Computed values

Rb2AgLaBr6 (Fm-3m) by HSE06 hybrid DFT -> formation energy from the elements -1.74 eV/atom